Computed values

Calculations on Mg4WTe3O16 [C2] with DFT-HSE06 yield an excess enthalpy over a mechanical mixture of P2/c MgWO4 and P2/c MgTeO4 of -2.956 meV per atom.